{"compound": "triclinic Tl₂HAsO₄", "space_group": "P1, No. 1", "method": "r²SCAN shifted to the HSE06 gap", "energy at which direct absorption first reaches 1 per micrometre [eV]": 4.26, "calculated absorption onset energy minus bandgap [eV]": 0.73, "energy at which direct absorption first reaches 10 per micrometre [eV]": 4.47, "direct absorption coefficient at 589 nm [per μm]": 0.00, "ideal solar cell efficiency for a 0.5 μm thick absorber with direct absorption only [%]": 0.0}
{"compound": "TmYO2(OH)2", "space_group": "Pm", "method": "r²SCAN shifted to the HSE06 gap", "remark": "4f levels left out", "energy at which direct absorption first reaches 1 per micrometre [eV]": 6.28, "calculated absorption onset energy minus bandgap [eV]": 0.52, "energy at which direct absorption first reaches 10 per micrometre [eV]": 6.67, "direct absorption coefficient at 589 nm [per μm]": 0.00, "ideal solar cell efficiency for a 0.5 μm thick absorber with direct absorption only [%]": 0.0}